{"compound": "BaSrZnWO6", "space_group": "F-43m", "method": "HSE06", "remark": "doubtful: it includes the strain energy of another functional's geometry", "Sr2ZnWO6–Ba2ZnWO6 mixing energy (Fm-3m endmembers as reference) [meV per atom]": 6.112}